Simulation summary

Within r2SCAN meta-GGA, hcp Ru(112̄0) with a C coverage of 7.5 atoms/nm², randomly deposited and annealed (mean over 2 configurations, 80 Å² surface unit cell) is found to have a mean Ru-C bond length between added atoms and the substrate of 2.08 Å.

Within r2SCAN meta-GGA, hcp ruthenium (101̄0) surface beneath a thin melt-quenched layer of SiC (layer areal density 43 atoms nm⁻², mean over 2 realizations, cleaved with the outermost plane 0.78 Å above the second, in-plane cell area 92 Å²) (remark: a learned potential made the layer) is found to have a mean Ru-C bond length between added atoms and the substrate of 2.12 Å and a mean Ru-Si bond length between added atoms and the substrate of 2.48 Å.